| Formula | Space group | System | Method | Remark | Result |
|---|---|---|---|---|---|
| splitting of chemisorbed SiH<sub>3</sub>Br into adsorbed SiH<sub>3</sub> and a bromine adatom on Si-terminated WSi<sub>2</sub>(112) with the tetragonal structure | - | - | r2SCAN+rVV10//rev-vdW-DF2 | not checked against measurements | ΔE<sub>rxn</sub> (species adsorbed separately) -1.44 eV |
| dried non-crystalline SiO<sub>2</sub> with strained, surface-exposed Si and free OH at an areal density of 1.4 nm⁻² | - | O atom (in C7H5CoO2; bonded to C) of reacted CoCp(CO)2 (inserted into a surface Si-O bond), coverage 0.69 per nm² | r2SCAN on r2SCAN+rVV10 geometries | one small patch, and a learned potential made the glass; the surface is metastable, as it has a lower form; other products may be lower | Bader charge on O in the ground state -1.19 e; net Bader charge of the core-ionized oxygen atom, core-hole charge included -0.71 e; core-hole-induced increase in the adsorbate's Bader electron count (overestimates CT) 0.27 |
| a-HfO<sub>2</sub> with a surface OH coverage of 6.7 per nm² | - | bis(ethylcyclopentadienyl)ruthenium adsorbed on a full inhibitor layer of ethanol (bound by EtOH + OH* → C2H5O* + H2O; 5.9 per nm²), 1.19 nm² cell | r2SCAN+rVV10 | one patch of a glass that a learned potential made | nearest-neighbor distance from the molecule's C to inhibitor H 2.63 angstrom; h(Ru) of the precursor above the uppermost heavy atom of the unperturbed layer 0.5 angstrom; adsorbate net charge from Bader analysis 0.01 e |
| bare (001) face of TiSi<sub>2</sub> in the C54 structure (Strukturbericht notation) | - | reaction MoO2Cl2 → MoO2Cl* + Cl* at a full inhibitor layer of butanethiol (bound by BuSH → C4H9S* + H*; 5.1 per nm²), less one molecule per cell,, 1.57 nm² cell, gas at 10 Pa | transition-state theory on rev-vdW-DF2//r2SCAN+rVV10 | not checked against measurements; from a constrained structure, not a true saddle; other bonds change too; the slab has a lower form; with estimated vibrations | log10 of the rate constant of the reverse reaction in s⁻¹ at 400 °C 12.4 |
| bare Co(0001) surface | - | Cl atom (bonded to 3 Co of the surface; one of 2 alike) of reacted BCl3 (split into BCl (on Co) and 2 × Cl (on Co)), coverage 1.19 per nm² | RPBE ΔSCF on r2SCAN+rVV10 geometries | not checked against measurements; other products may be lower | ΔE<sub>B</sub>(Cl 2p3/2) relative to B-bonded Cl in BCl<sub>3</sub> gas with the surface's pre-adsorption work function added -3.33 eV |
| non-crystalline InGaZnO<sub>4</sub> | - | Ga atom (bonded to 4 O; 2.43 Å from the defect) at an O vacancy (charge +2; the missing O was bonded to 1 In, 1 Ga and 1 Zn; nearest metals In at 2.2 Å, Ga at 2.4 Å, Zn at 2.7 Å, Zn at 2.8 Å and In at 3.2 Å) | r2SCAN | not checked against measurements; a learned potential made the glass; without the cell's charged background, about 0.2 eV higher per unit of positive charge; with the core hole its sign may differ | initial-state Ga 1s core-level binding energy shift relative to the Ga average in the defect-free film 0.25 eV; initial-state gallium 1s core-electron binding energy minus that of the same atom without the defect 0.46 eV |
| the gas-phase dissociation GaMeI2 → GaI2 + CH3 | - | - | CCSD(T)//ωB97X-D3(BJ) | not checked against measurements | ΔE<sub>diss</sub>(0 K) 3.01 eV |
| cubic metallic rhodium | #225 | Rh-site Nb at the (111) ISF | r2SCAN | - | Bader charge of Nb at the site nearest the fault plane 1.50 e; shortest interatomic distance from Nb at the site adjacent to the fault plane (closest site) 2.675 angstrom; Bader charge of Nb far from the fault 1.51 e; Nb nearest-neighbour distance far from the fault plane 2.683 angstrom; relaxation volume Ω<sub>rel</sub> in the bulk-like region distant from the fault 3.4 Å^3 |
| diamond cubic Si | Fd-3m | Ge on Si's site next to interstitial C, charge 0, Cs symmetry | HSE06 at r2SCAN's lattice | - | minimum C-Si bond distance at the defect in the 64-site cell with one k-point 1.729 angstrom |
| a-InZnO (In:Zn = 1:1) | - | Zn atom (neighbours O at 1.91, 1.93 and 2.04 Å; H at 1.70 Å; nearest metal Zn at 2.97 Å; 1.7 Å from the defect) at an O vacancy holding two H (charge +2; as one H on metal and a hydroxyl; the missing O was bonded to 3 In and 1 Zn; nearest metals Zn at 1.9 Å, In at 2.2 Å, In at 2.2 Å, In at 2.7 Å and Zn at 3.3 Å) | HSE06 on r2SCAN geometries | such values missed their lab check; a learned potential made the glass; the structure isn't a minimum in HSE06 | zinc-67 quadrupolar coupling C_Q 19.1 MHz; asymmetry parameter η of the electric field gradient tensor 0.30 |
| Si<sub>2</sub>H<sub>6</sub>(a) → SiH<sub>3</sub>SiH<sub>2</sub>(a) + H(a) on Si-terminated t-MoSi<sub>2</sub>(112) predosed to a coverage of 12.1 O atoms/nm² | - | 1.24 nm² cell | rev-vdW-DF2 | this method missed its lab check on clean surfaces' barriers; the layer has a lower arrangement that the search missed; the surface itself rearranges; may include a further rebuilding of the surface; it binds differently on the clean surface | ΔΔE_TS (covered − clean, each vs. gas phase) 0.51 eV |
| gas-phase reaction GaCl2(acac) → GaCl2 + acac | - | acac: acetylacetonato | PBE0-D3(BJ) | - | initial-state Ga-O bond length for the ligand that is lost 1.886 angstrom; summed Wiberg-Mayer bond order to the departing ligand 1.02; q<sub>Bader</sub>(leaving ligand) in the reactant -0.61 e; electronic dissociation energy with fragments kept at their geometries in the reactant 500 kJ/mol |
| gas-phase dissociation MoCp2 → MoCp + Cp | - | - | r2SCAN-D4//ωB97X-D3(BJ) | not checked against measurements | ΔE<sub>diss</sub>(0 K) 5.13 eV |
| pristine Ru(0001) | - | reaction Si(nPr)(OMe)3 → C6H15O3Si* + H* (by C-H scission; Si(nPr)(OMe)3 = trimethoxy(propyl)silane), 1.01 nm² cell | RPBE//r2SCAN+rVV10 | r2SCAN+rVV10 missed its lab check on barriers | ΔE‡ (from the adsorbed state) 0.83 eV; transition-state energy referenced to the reactants at infinite separation 1.44 eV |
| hydroxylated ZrO<sub>2</sub>(-111) in the monoclinic phase, with 4.5 bridging OH/nm² | - | butylphosphonic acid adsorbed, 1.33 nm² cell | r2SCAN+rVV10 | includes a rearrangement of the surface | shortest adsorbate–surface O–Zr distance (O of the adsorbate, Zr of the surface) 2.14 angstrom; shortest adsorbate–surface H–O distance (H of the adsorbate, O of the surface) 1.39 angstrom; maximum adsorption-induced O–H bond stretching in the molecule 12 %; adsorbate net charge from Bader analysis -0.06 e |
| gaseous RhMe | - | name: methylrhodium | ωB97M-V//ωB97X-D3(BJ) | not checked against measurements; a ground state's spin is unsure | VIE 7.76 eV; adiabatic IP 7.68 eV; E(neutral) − E(anion) with both at the neutral equilibrium geometry 0.77 eV; AEA 0.80 eV |
| step in which adsorbed Ir(CH<sub>2</sub>CHCH<sub>2</sub>)<sub>3</sub> and adsorbed O react to give adsorbed Ir(CH<sub>2</sub>CHCH<sub>2</sub>)<sub>2</sub> and adsorbed CH<sub>2</sub>CH(CH<sub>2</sub>)O on Ir(211) | - | - | harmonic transition-state theory on RPBE//rev-vdW-DF2 | the path may rise further; a much lower path may exist; only an estimate, as no saddle converged; further bonds break past the saddle | log10 of the forward rate constant in s⁻¹ at 200 °C, per site at unit coverages -36.9; log10 of the forward rate constant in s⁻¹ at 300 °C, per site at unit coverages -27.8; log10 of the forward rate constant in s⁻¹ at 400 °C, per site at unit coverages -21.3; log10 of the reverse reaction rate per site in s⁻¹ at unit coverages and 300 °C -29.1 |
| β-silicon nitride | - | Ir at an interstitial site, net spin 1 μB at charge -2 and 0 μB at charge -3, in a metastable form at charge -2 | r2SCAN | one charge is never the lowest (negative U); such energies were too low in their lab check | vertical emission energy for recombination of a conduction band electron with the defect in charge state -2 0.56 eV; vertical photoionization energy for electron emission from charge state -3 2.74 eV; E<sub>em</sub> for hole capture at q = -3 (vertical, if radiative) 2.25 eV; vertical excitation energy from the VBM to the defect level, initial charge state -2 4.43 eV |
| CH<sub>2</sub>CHCC* dissociation to CHCHCC* + H* at the (111) surface of copper | - | - | optB88-vdW//rev-vdW-DF2 | the same calculation in rev-vdW-DF2 missed its lab check | activation barrier relative to the adsorbed reactant 1.41 eV |
| anatase-phase TiO<sub>2</sub> in which 1 Zn and 2 Sb replace Ti atoms in a cell of 8 formula units | - | lowest arrangement found, stress-free, space group P2, the ideal anatase cell's axes a ≤ b | r2SCAN+rVV10 | not checked against measurements | lattice parameter a 3.817 angstrom; unit-cell edge length b 3.817 angstrom; unit-cell dimension c 9.790 angstrom; volume per f.u. 35.66 Å^3 |
| substitutional defect N_Se in an unsupported 2H-WSe<sub>2</sub> sheet one monolayer thick | - | - | HSE06 | such sites, shapes and spins missed their lab check | total spin moment, charge state -1 0.0 μ_B; d<sub>min</sub>(N–W) in charge state -1 2.00 angstrom; Bader net charge on nitrogen in charge state -1 -1.34 e |
| rutile stannic oxide | - | Ga-for-Sn substitution, charge +1, spin 1, about C2v symmetry, nucleus: Sn with 6 O at 2.01 to 2.19 Å, 2.19 Å from the atom with the most spin, mean of 2 alike | HSE06 | the isotropic part lacks core polarization | isotropic ¹¹⁹Sn hyperfine coupling constant A<sub>iso</sub> 57.5 MHz; ¹¹⁹Sn dipolar hyperfine coupling T (A∥ = a<sub>iso</sub> + 2T) 2.44 MHz |
| single Cu adatom on 1 ML pseudomorphic Nb/Mo(110) | - | - | r2SCAN+rVV10 | this method missed its lab check on metal adatoms; the added element's arrangement is assumed | adsorption energy relative to the free atom (negative = bound) -3.812 eV |
| one Al adatom on free-standing monolayer 1H-MoS<sub>2</sub> with a pore made by emptying the three S columns around one ring | - | where it lands | r2SCAN+rVV10 | this method missed its lab check | d<sub>⊥</sub> from the sheet mid-plane 1.41 angstrom |